Computed values

r2SCAN+U, with Eu²⁺ and U = 5 eV predicts that EuBe3Al2O7 (P3m1) has a band gap with the 4f electrons by r2SCAN+U of 4.03 eV.